1. Be-Fe-Ni compound BeFeNi2 (P4/mmm, No. 123), +2.25% equibiaxial strain in (001), other strain components zero: optB88-vdW net moment 0.83 μB per atom
2. tantalum disulfide, free-standing 2D crystal: PBE work function 5.06 eV
3. barium titanium tin oxide (Ba2TiSnO6) (P4/mmm, No. 123): r2SCAN (remark: doubtful: it includes the strain energy of another functional's geometry) energy of formation -2.94 eV per atom
4. AlBN2 (P-6m2, No. 187): LDA (remark: doubtful: it includes the strain energy of another functional's geometry) energy of formation -0.84 eV per atom